Simulation summary

monoclinic lanthanum orthotantalate, substitutional W impurity at the Ta site (W<sub>Ta</sub>), 1/4 substitution
functional: DFT-r2SCAN
calculated largest energy gap near the Fermi level: 2.834 eV
calculated electronic gap between occupied and empty levels: 0.060 eV

Sr<sub>2</sub>YAgSe<sub>4</sub> (P2/m), neutral Y-on-Ag antisite (Y<sub>Ag</sub>), pure-element reservoirs, 32-atom supercell
functional: MACE-MPA-0 (machine-learned potential)
E<sub>form</sub>: -3.10 eV

Ta2W (P-3m1), (10-11) surface, 9.2 Å film
functional: optB88-vdW
calculated band gap: 0.00 eV

InGa<sub>3</sub>Se<sub>2</sub>S<sub>2</sub> (P-3m1), substitutional Al impurity at the Ga site (Al<sub>Ga</sub>) (next to 1 Ga and 3 Se), 1/18 substitution
functional: rVV10
substitutional energy: -0.39 eV

In<sub>2</sub>Po<sub>5</sub> (C2/m), free-standing 2D crystal, 2 monolayers
functional: TASK
electron affinity χ: 3.39 eV

Pt<sub>2</sub>ZnGe<sub>2</sub> (P-3m1)
functional: HISS
near-Fermi-level density of states (DOS, window half-width ≈ 0.2 eV): 0.267 states/eV per atom

LiGdO<sub>2</sub>(100) slab (Pnma), slab thickness = 11.3 Å
functional: DFT-HSE06
highest spin moment of any atom: 6.842 Bohr magnetons

Ag<sub>5</sub>Cu<sub>4</sub>(10-10) slab (P31m), slab thickness = 4.1 Å
functional: DFT-HSE06
vacuum work function: 4.22 eV

K<sub>3</sub>YV<sub>2</sub>O<sub>8</sub> (P-3m1)
functional: PBE0
calculated largest energy gap near the Fermi level: 5.688 eV
calculated electronic gap between occupied and empty levels: 5.688 eV

ordered HfSe<sub>1.4</sub>Te<sub>0.6</sub> (P3m1), substitutional Sn impurity at the Hf site (Sn<sub>Hf</sub>) (site 5 of 5), 1/15 substitution
functional: DFT-PBEsol
near-Fermi-level density of states (DOS, window half-width ≈ 0.4 eV): 0.245 states/eV per atom

Ti<sub>3</sub>InN (C2/m), substitutional Pb impurity at the In site (Pb<sub>In</sub>), 1/6 substitution
functional: r2SCAN+SOC
remark: doubtful: it includes the strain energy of another functional's geometry
substitutional energy: 0.35 eV

SrMg4 (I4/m), (110) surface, 10.2 Å film
functional: rev-vdW-DF2
near-Fermi-level density of states (DOS, window half-width ≈ 0.2 eV): 0.703 states/eV per atom

ScNbCo<sub>2</sub>Sb<sub>2</sub>(110) slab (Pmn2<sub>1</sub>), slab thickness = 11.3 Å
functional: DFT-PBEsol
surface energy: 2.14 J/m2

Zr<sub>2</sub>TiMo<sub>3</sub>N<sub>6</sub> (P312), neutral Zr vacancy defect (Vac<sub>Zr</sub>) (site 2 of 2), 36-atom supercell
functional: DFT-PBEsol
near-Fermi-level density of states (DOS, window half-width ≈ 0.4 eV): 0.383 states/eV per atom

Mg2La3Au3Sn (Amm2)
functional: vdW-DF-cx
near-Fermi-level density of states (DOS, window half-width ≈ 0.2 eV): 0.633 states/eV per atom

TiAl<sub>6</sub>(100) slab (C2/m), slab thickness = 14.2 Å
functional: DFT-PBEsol
surface energy: 1.03 J/m2